Task: estimate the r²SCAN+rVV10 result for an O atom (bonded to Mo) of intact adsorbed MoO2Cl2 on hydroxylated monoclinic HfO2(-111) surface (2.3 terminal OH/nm², 2.3 bridging OH/nm²) (coverage 0.76 per nm²).
Answer: bond length O-Mo 1.67 Å and height above the adsorbate-free surface's top heavy atom 1.6 Å

Task: estimate the r²SCAN+rVV10 result for an O atom (bonded to Mo, and to Zr of the surface) of intact adsorbed MoO2Cl2 on bare monoclinic ZrO2(-111) (coverage 0.75 per nm²) (remark: at best metastable, as a reacted form is lower).
Answer: bond length O-Mo 1.77 Å, bond length O-Zr (to the surface) 2.15 Å and height above the adsorbate-free surface's top heavy atom 0.7 Å

Task: estimate the r²SCAN+rVV10 result for an O atom (in Cl2HMoO2; bonded to Mo, and to Si and Ge of the surface) of reacted MoO2Cl2 (split into Cl2MoO (on Ge and H) and O (on Ge and Si)) on Si0.5Ge0.5(100), with OH on each dimer's Si and H on its Ge, on alternate sides of the row (coverage 0.82 per nm²) (remark: one random arrangement of the alloy; other products may be lower).
Answer: bond length O-Mo 2.20 Å, bond length O-Si (to the surface) 1.68 Å, bond length O-Ge (to the surface) 1.93 Å and height above the adsorbate-free surface's top heavy atom -1.3 Å

Q: What does r²SCAN+rVV10 give for an O atom (bonded to Mo) of intact adsorbed MoO2Cl2 on clean amorphous InGaZnO4 (coverage 0.86 per nm²) (remark: one small patch, and a learned potential made the glass; partly dissociated, with a bond stretched by over 18%; at best metastable, as a reacted form is lower)?
A: The bond length O-Mo is 1.67 Å and the height above the adsorbate-free surface's top heavy atom is 2.1 Å.

Task: estimate the r²SCAN+rVV10 result for an O atom (bonded to Mo, and to Si of the surface) of intact adsorbed MoOCl4 on pristine NiSi(010) in the Pnma setting with b as the smallest lattice parameter (coverage 0.89 per nm²) (remark: the thin slab distorts; the surface is metastable, as it has a lower form; at best metastable, as a reacted form is lower).
Answer: bond length O-Mo 1.84 Å, bond length O-Si (to the surface) 1.67 Å and height above the adsorbate-free surface's top heavy atom 1.5 Å

Q: What does r²SCAN+rVV10 give for an O atom (in MoO2; bonded to Mo) of the adsorbed product of the step MoO2Cl* → MoO2* + Cl* (earlier: MoO2Cl2 dissociates at its bond to Cl) on pristine rhodium (111) substrate (coverage 1.01 per nm²) (remark: the product may have lower forms)?
A: The bond length O-Mo is 1.70 Å and the height above the adsorbate-free surface's top heavy atom is 3.4 Å.

Task: estimate the r²SCAN+rVV10 result for an O atom (in Cl2HMoO2; bonded to Mo) of the adsorbed product of the step O-MoOCl3* + H2O → O-MoOCl2(OH)* + HCl (earlier: MoOCl4 binds at O-H and loses Cl as HCl) on α-cristobalite SiO2(101) with 4.9 single silanols per nm² (coverage 0.61 per nm²) (remark: the product may have lower forms).
Answer: bond length O-Mo 1.65 Å and height above the adsorbate-free surface's top heavy atom 2.8 Å

Task: estimate the r²SCAN+rVV10 result for an O atom (in ClMoO2; bonded to Mo, and to Ti of the surface) of the adsorbed product of the step O-H* + MoO2Cl2 → O-MoO2Cl* + HCl on anatase TiO2(001) hydroxylated to 4.7 terminal OH groups/nm² (coverage 0.78 per nm²) (remark: the real surface's full reconstruction is left out; the product may have lower forms).
Answer: bond length O-Mo 1.81 Å, bond length O-Ti (to the surface) 1.93 Å and height above the adsorbate-free surface's top heavy atom 0.3 Å

Task: estimate the r²SCAN+rVV10 result for an O atom (in ClMoO2; bonded to Mo; accepting an H bond from S; one of 2 alike) of the adsorbed product of the step S-H* + MoO2Cl2 → S-MoO2Cl* + HCl on zinc-blende ZnS(110), with one H2S for each top Zn, a third of them split into SH and H (coverage 0.82 per nm²) (remark: the surface is metastable, as it has a lower form; the product may have lower forms).
Answer: bond length O-Mo 1.71 Å, hydrogen-bond length from H to its acceptor (accepted from S) 2.13 Å and height above the adsorbate-free surface's top heavy atom 1.1 Å

Task: estimate the r²SCAN+rVV10 result for an O atom (in ClMoO2; bonded to Mo) of the adsorbed product of the step MoO2Cl2 → MoO2Cl* + Cl* on bare rutile-phase SnO2 (110) substrate (coverage 0.78 per nm²) (remark: the product may have lower forms).
Answer: bond length O-Mo 1.66 Å and height above the adsorbate-free surface's top heavy atom 2.5 Å

Task: estimate the r²SCAN+rVV10 result for an O atom (in Cl3MoO; bonded to Mo, and to W of the surface) of the adsorbed product of the step MoOCl4 → MoOCl3* + Cl* on pristine tungsten (110) substrate (coverage 0.88 per nm²) (remark: not fully relaxed in its magnetic state; the product may have lower forms).
Answer: bond length O-Mo 1.98 Å, bond length O-W (to the surface) 1.86 Å and height above the adsorbate-free surface's top heavy atom 2.1 Å

Task: estimate the r²SCAN+rVV10 result for an O atom (in ClMoO2; bonded to Mo) of the adsorbed product of the step MoO2Cl2 → MoO2Cl* + Cl* on bare (10-10) face of AlN (coverage 1.08 per nm²) (remark: the product may have lower forms).
Answer: bond length O-Mo 1.67 Å and height above the adsorbate-free surface's top heavy atom 2.6 Å

Task: estimate the r²SCAN+rVV10 result for an O atom (in ClMoO2; bonded to Mo, and to Ge of the surface) of the adsorbed product of the step MoO2Cl2 → MoO2Cl* + Cl* on pristine p(2×2)-reconstructed Ge(100) with buckled dimers (coverage 0.78 per nm²) (remark: the product may have lower forms).
Answer: bond length O-Mo 1.84 Å, bond length O-Ge (to the surface) 1.89 Å and height above the adsorbate-free surface's top heavy atom 1.0 Å

Task: estimate the r²SCAN+rVV10 result for an O atom (in ClMoO2; bonded to Mo, and to Zn of the surface) of the adsorbed product of the step O-H* + MoO2Cl2 → O-MoO2Cl* + HCl on hydroxylated wurtzite ZnO(0001) surface with 5.6 OH per nm² in bridge sites (coverage 0.92 per nm²) (remark: the slab has an unscreened polarization field; the product may have lower forms).
Answer: bond length O-Mo 1.78 Å, bond length O-Zn (to the surface) 1.97 Å and height above the adsorbate-free surface's top heavy atom 0.5 Å

Task: estimate the r²SCAN+rVV10 result for an O atom (in ClMoO2; bonded to Mo, and to Ir of the surface; one of 2 alike) of the adsorbed product of the step MoO2Cl2 → MoO2Cl* + Cl* on bare Ir(111) (coverage 0.98 per nm²) (remark: the product may have lower forms).
Answer: bond length O-Mo 1.77 Å, bond length O-Ir (to the surface) 2.10 Å and height above the adsorbate-free surface's top heavy atom 2.2 Å

Q: What does r²SCAN+rVV10 give for an O atom (in Cl2MoO2; bonded to Mo, and to Ga of the surface) of reacted MoO2Cl2 (split into ClMoO2 (on Ga and N) and Cl (on Ga)) on bare (10-10) face of GaN (coverage 1.01 per nm²) (remark: other products may be lower)?
A: The bond length O-Mo is 1.76 Å, the bond length O-Ga (to the surface) is 1.95 Å and the height above the adsorbate-free surface's top heavy atom is 1.6 Å.